At the DFT-r2SCAN level, interstitial Mo in VN (P-6m2) (remark: not checked against measurements; it pushes an atom of V off its site) shows an E_sol(Mo) vs. bulk Mo of 10.72 eV. At the ωB97M-V//ωB97X-D3(BJ) level, the gas-phase fragmentation of the loose ion–neutral complex SeCl(NiPr2)⁻ to Cl⁻ + Se(NiPr2) (remark: not checked against measurements) shows an energy change on dissociation at 0 K of 0.74 eV. According to RPBE//rev-vdW-DF2, (CH3)3CN-precovered Mo(321) (3.0 (CH3)3CN per nm²) with adsorbed CH3 (surface cell area 1.67 nm²) (remark: the same calculation in rev-vdW-DF2 missed its lab check on clean surfaces; the layer has a lower arrangement that the search missed; the search may have missed a lower arrangement of the layer) has a binding energy to the surface (negative if bound) of -1.89 eV. According to DD-RSH-CAM, Na(i) in cubic MgZn7Se8 (F-43m) (ordered alloy) has a nearest-neighbor Na-Zn distance (charge state +1) of 2.70 Å. At the DFT-r2SCAN level, erbium-doped ZrO2, antipolar orthorhombic phase (Pbca), 6.25% of cation sites doped, 1.56% of oxygen sites vacant as compensation (on a (001) polar-phase template at -2% epitaxial strain, in its own energetically favored orientation, one Zr30Er2O63 quasirandom configuration) (remark: not checked against measurements; 4f levels left out) shows a computed band gap (counting any defect levels) of 3.91 eV. At the DFT-r2SCAN level, Ir (fcc) sigma-3 (112)[1-10] symmetric tilt grain boundary containing Nb (solute at the most compressed Ir site of the GB, 1 atom per 0.72 nm²) (remark: this method missed its lab check) shows a segregation energy relative to a substitutional site in bulk Ir (negative = favorable segregation) of 0.17 eV. At the DFT-r2SCAN level, a Zn atom (bonded to 5 O; to 4 O without the defect; 3.88 Å from the defect) at interstitial H (charge +1; as a hydroxyl; nearest metals In at 2.6 Å, In at 2.7 Å, In at 2.8 Å, Zn at 3.0 Å and In at 3.1 Å) in amorphous In-Zn mixed oxide with a molar In-to-Zn ratio of 1:1 (remark: such values missed their lab check; a learned potential made the glass) shows a C_Q (e²qQ/h) of ⁶⁷Zn of 22.2 MHz and an EFG asymmetry parameter η of 0.40. According to LAK ΔSCF on r2SCAN geometries, an added O atom (bonded to 1 Al at 1.84 Å and 4 Ti at 2.03 to 2.08 Å; 4.0 Å into the electrode from the electrode's outer plane) at interstitial O (4.0 Å into the electrode from the electrode's outer plane) in a stack of Ti3AlC(001)/amorphous HfO2/Ti3AlC(001) (remark: atoms' shifts narrowly missed their lab check; one small model of the interface; the stack's own moments are left out) has an O 1s core-electron binding energy (CEBE) from the Fermi level, with one-line calibration to experiment of 531.47 eV. At the ωB97M-V/SMD//B3LYP-D4 level, the first transition state in the aqueous cleavage of the Si-O bond of Si(OH)3-OAl(OH)2(H2O) (a cluster model of a silicate of Al) by water (helped by H3PO4) (3 further explicit waters, etchant at 1 mol/L, associative path; at this point: Si-O forms and H transfer) shows a WBI of the Si–O bond to the leaving group of 0.57, a charge of the central Si in Knizia's intrinsic atomic orbital scheme of 1.89 e, an IAO-derived partial atomic charge on the O being displaced of -0.87 e and a Si-O WBO (bond being formed) of 0.22. According to PBE0-D3(BJ)/SMD//B3LYP-D4 with no outer waters, the ligand exchange reaction [Fe(NH2OH)(H2O)5]²⁺ + NH2OH → [Fe(NH2OH)2(H2O)4]²⁺ + H2O in water (ligand, in any protonation state: hydroxylamine) (remark: the same calculation in ωB97M-V/SMD missed its lab check; the method's mean absolute error on like measurements is 10.0 log units) has a log10 of the stability constant at 25 °C of 3.6. According to DFT-HSE06, the V(Ga)-Zn(Ga) associate in monoclinic InGaZnO4 (P2/m) (no cation disorder, net spin moment per supercell 1 μB in charge state -1 and 0 μB in charge state -2) (remark: one charge is never the lowest (negative U); the spin is unsure; the pair isn't bound at some charges; one vibration describes it poorly; from an extrapolated curve; such barriers missed their lab check, and real ones can be far lower) has a hole capture barrier Eb (classical, CCD, initial charge state q = -2) of 0.17 eV. At the DFT-r2SCAN level, a Ga atom (bonded to 4 O; 3.30 Å from the defect) at interstitial H (charge -1; as a hydroxyl; nearest metals Zn at 2.3 Å, Ga at 2.3 Å, Ga at 2.4 Å, Ga at 2.7 Å and Ga at 3.0 Å) in amorphous Ga-Zn mixed oxide with a molar Ga-to-Zn ratio of 5:1 (remark: such values missed their lab check; a learned potential made the glass; metals trap two of the electrons; includes a lasting rearrangement of the glass; the sign means little, as η is near 1) shows a ⁷¹Ga quadrupolar coupling constant C_Q of -19.7 MHz and an EFG asymmetry parameter η of 0.91. At the DD-r2SCAN level, the F(i)-Au(Si) associate in Si (ground-state configuration in each charge state) (remark: the spin is unsure) shows a defect relaxation volume for q = 0 of 16.1 Å3, a lowest (most negative or least positive) strain derivative of the formation energy among defect orientations, (001) biaxial tension, q = 0 of -130 meV/%, an upper bound over defect orientations of the formation energy change per unit tensile biaxial strain in the (001) plane, defect charge 0 of -119 meV/%, a strain sensitivity of the defect formation energy under [110] uniaxial tensile stress, signed minimum over orientations (q = 0) of -113 meV/% and a dE_f/dε for uniaxial stress ∥ [110] (ε > 0 in tension, q = 0, max. over orientations) of -10 meV/%. At the DD-PBE0 on HSE06 geometries level, the Ti(Si)-O(C) associate in 4H-SiC (4H, charge state -1, S = 1/2, hexagonal C and quasi-cubic Si sites, approximately Cs symmetry) shows an integrated spin density summed over all C sites of 0.10 electrons, an integrated spin density summed over all O sites of 0.00 electrons, an integrated spin density summed over all Si sites of 0.11 electrons and an integrated spin density summed over all Ti sites of 0.79 electrons. According to r2SCAN+rVV10, the band of the Si-O stretch of OH bonded to Si (mixed with the motion of the slab's own bonds; one mode per cell) at the reacting site before the step O-H* + SiMe3(NMe2) → O-SiMe3* + HNMe2 on dried amorphous SiO2, with strained, exposed Si and 1.4 free OH per nm² (1.5 nm² cell) (remark: one small patch, and a learned potential made the glass) has a contribution of the assigned motion to the band of 80 %. At the HSE06 on r2SCAN+rVV10 geometries level, a free-standing (110) film of 2 cation layers cut from rutile (P42/mnm) SnO2 (bare) (remark: not checked against measurements) shows a surface energy per unit area (mean of both faces) of 1.07 J/m^2, a total energy minus that of the bulk rutile (P42/mnm) phase of 719.4 meV per cation and a magnitude of the vacuum-level step across the film of 0.00 eV. At the rev-vdW-DF2 level, the fragmentation of surface-bound Ta(CH3)3Cl2 into Ta(CH3)2Cl2 and CH3 adsorbates on Si-terminated TaSi2(10-12) after preadsorption of 17.7 × 10¹⁴ Ta atoms/cm² (surface cell area 1.53 nm²) (remark: the layer has a lower arrangement that the search missed; the surface itself rearranges; the saddle is mainly another motion than the bond's breaking) shows a Ta-C bond length in the transition state (breaking bond) of 3.50 Å, a magnitude of the TS imaginary frequency with the slab atoms held fixed of 288 cm⁻¹, a q_ads(TS), net Bader charge of -1.81 e and a ZPE correction to Ea,fwd of -0.03 eV. At the PBEsol on HSE06 geometries level, the N(O)-N(O) associate in orthorhombic HfO2 (Pca21) (charge +1, spin 1/2, on the O site with 3 Hf at a mean 2.10 Å and the O site with 3 Hf at a mean 2.10 Å, about C1 symmetry, nucleus: O with 4 Hf at 2.11 to 2.25 Å, 3.14 Å from the atom with the most spin) (remark: the electron may be partly the host's own) shows an isotropic ¹⁷O hyperfine constant A_iso of -4.16 MHz, an axial component of the ¹⁷O hyperfine tensor, (A∥ − A_iso)/2 of -1.78 MHz, a CQ(¹⁷O) of -0.88 MHz and an atomic spin population (Voronoi partitioning) of 0.009 electrons. At the ωB97X-D3(BJ) level, the gas-phase oxidative addition Ru(CH3)Cp(CO) + GeH4 → RuH(GeH3)(CH3)Cp(CO) shows a Ru Hirshfeld charge (product) of 0.30 e. At the rev-vdW-DF2 level, adsorbed OH on the Si-terminated (111) surface of NiSi2 at a preadsorbed Si coverage of 15.6 atoms nm⁻² (surface cell area 1.15 nm²) (remark: the surface itself rearranges; the layer rearranges into a lower form than its reference) shows a nearest surface Si distance from adsorbate O of 1.67 Å and an O–H bond distance in the adsorbate of 0.97 Å. At the HSE06 on r2SCAN geometries level, an O atom (bonded to 3 Ga and 1 Zn; to 2 Ga and 1 Zn without the defect; 3.65 Å from the defect) at an O vacancy holding two H (charge +2; as one H on metal and a hydroxyl; the missing O was bonded to 3 Ga; nearest metals Ga at 1.5 Å, Zn at 2.9 Å, Ga at 3.0 Å, Ga at 3.0 Å and Ga at 3.0 Å) in amorphous 1:4:1 indium-gallium-zinc oxide (remark: such values missed their lab check; a learned potential made the glass; includes a lasting rearrangement of the glass) shows a ¹⁷O quadrupolar coupling constant C_Q of 4.08 MHz. At the DFT-HSE06 level, Ga on Si's site near the interface of Si3N4 on the polar faces of Al0.25Ga0.75N (2.8 Å into the amorphous Si3N4 from interface 2, the N face, (000-1), of Al0.25Ga0.75N against Si3N4, at a site bonded to 4 N) (remark: one site in one model; one charge is only metastable; the glass itself may hold the carrier; not converged with the cell's size; this method missed its lab check) shows an ε(-1/-3) − E_VBM, Al0.25Ga0.75N of 4.67 eV, a distance below the Al0.25Ga0.75N CBM of the Fermi level at which charge states -1 and -3 have equal formation energy of -0.95 eV, an Et − Ev (-1/-3), a-Si3N4 of 4.07 eV, an EC − Et (-1/-3, a-Si3N4) of 0.38 eV, an ε(-2/-3) − E_VBM, Al0.25Ga0.75N of 4.27 eV and a distance below the Al0.25Ga0.75N CBM of the Fermi level at which charge states -2 and -3 have equal formation energy of -0.55 eV. At the DFT-PBEsol level, interstitial F at the coincidence interface of IrAl(110) with O-terminated α-quartz SiO2(0001) (one solute atom per 1.27 nm², matched at 10:6 surface cells, rotated by 0°, SiO2 strained by 1.4% and -0.6%) (remark: the same calculation in r2SCAN missed its lab check; an idealized interface, with no sites tried inside the SiO2; the partner has distorted; the conductor would break within itself first; the fracture surfaces are metastable; the bare oxygen-rich face may have a lower form) shows a Rice-Wang change in cleavage work per impurity atom (negative when embrittling), impurity left on the IrAl side of the cleaved interface of -1.66 eV. At the ωB97M-V/SMD//B3LYP-D4 level, the aqueous cleavage of the Zr-O bond of Zr(OH)3-OZr(OH)3 (a cluster model of ZrO2) by OH⁻ (6 further explicit waters, etchant at 1 mol/L, hydrolysis) (remark: this method missed its lab check; includes the metal's uptake of water; the metal may hold too few waters; forms with a further bridge, which can be much lower, were left out) shows an electronic energy of the reactant complex relative to the isolated reactants of -221.5 kJ/mol, an electronic barrier to Zr–O bond scission measured from the separated reactants of -161.5 kJ/mol and a relative electronic energy of the product complex (separated reactants set to zero) of -183.0 kJ/mol. According to r2SCAN+rVV10 + harmonic transition-state theory on rescaled r2SCAN geometries and vibrations, Br interstitial migration in cubic RuSi (Pm-3m) (via kick-out of Si by Br, p(HBr) = p(H2) = 1 bar, assuming the dilute limit and no compound formation) (remark: not checked against measurements; the small cell strains the interstitial, raising its energy; the small cell strains the saddle, raising its energy; one saddle of the network is mostly a move of host atoms, with an assumed prefactor; the barrier differs much at the rougher settings that chose the path) has a base-10 logarithm of the permeability in atoms per meter per second at 100 °C of -152.7, a base-10 logarithm of the permeability in atoms per meter per second at 400 °C of -77.0 and a base-10 logarithm of the permeability in atoms per meter per second at 800 °C of -41.8. At the LAK ΔSCF on r2SCAN geometries level, a Ga atom (neighbours O at 1.89, 1.90, 1.92, 1.93 and 1.94 Å; nearest metal Ga at 3.03 Å; 2.58 Å from the defect) at interstitial H (charge +1; as a hydroxyl; nearest metals Ga at 2.3 Å, Ga at 2.6 Å, In at 2.7 Å, Ga at 2.8 Å and In at 3.0 Å) in amorphous 1:2:1 indium-gallium-zinc oxide (remark: not checked against measurements; a learned potential made the glass; without the cell's charged background, about 0.2 eV higher per unit of positive charge) shows a Ga 2p core-level binding energy shift relative to the Ga average in the defect-free film of 0.06 eV. According to DFT-PBEsol, a kink on the close-packed B-type step (triangular microfacet) on the (111) surface of cubic Cu (Fm-3m) (derived from the unreconstructed high-index (13 15 7) face with one kink every 8.8 Å and 7.3 Å wide terraces) (remark: the same calculation in r2SCAN+rVV10 missed its lab check; not converged with the slab's thickness or the k-mesh) has an average distance between independent, thermally generated kinks as estimated at 25 °C of 48 nm. According to DD-r2SCAN, F on O's site in cubic Sc2O3 (Ia-3) (net spin 0 μB at charge +1 and 1 μB at charge 0) (remark: such values missed their lab check) has a vertical optical ionization energy, electron to the conduction band, initial charge state 0 of 2.27 eV and a vertical PL energy, valence band hole captured by the defect at q = 0 of 4.44 eV. At the LAK on r2SCAN geometries level, an In atom (neighbours O at 2.07, 2.08, 2.17, 2.23 and 2.24 Å; nearest metal Zn at 3.08 Å; 3.94 Å from the defect) at an O vacancy (charge +2; the missing O was bonded to 3 In and 1 Zn; nearest metals In at 2.0 Å, Zn at 2.3 Å, In at 2.4 Å, In at 2.7 Å and In at 3.5 Å) in amorphous In-Zn oxide (In:Zn = 1:3) (remark: such values missed their lab check, which had only other elements; a learned potential made the glass; includes a lasting rearrangement of the glass; the sign means little, as η is near 1) shows a quadrupole coupling constant C_Q of ¹¹⁵In of 304 MHz and an EFG asymmetry parameter η of 0.94. According to r2SCAN+rVV10//rev-vdW-DF2, the reaction RhCl(CO)2* → RhCl(CO)* + CO* on Rh(111) precovered with 5.0 C2H5 per nm² (1.01 nm² cell) (remark: the same calculation in rev-vdW-DF2 missed its lab check on clean surfaces' barriers; the layer rearranges into a higher form than its reference, and a lower one may exist; the saddle has no imaginary mode on a rigid slab; the slab's lower magnetic state isn't used; the top lies below the separated reactants or products) has a forward barrier Ea,fwd, referenced to the adsorbed reactant of -0.01 eV. At the r2SCAN-D4//ωB97X-D3(BJ) level, the gas-phase protolysis Ti(CH3)2Cp2 + N2H4 → Ti(NH2NH)(CH3)2Cp + CpH (remark: the same calculation in ωB97M-V missed its lab check on transition metals' reaction enthalpies) shows an enthalpy of reaction at 298 K of 21.0 kJ/mol. According to optB86b-vdW on r2SCAN geometries, Os(Si) in hexagonal Ti3SiC2 (P63/mmc) (remark: not checked against measurements) has an Os impurity formation energy, referenced to bulk Os and bulk Si of 1.51 eV.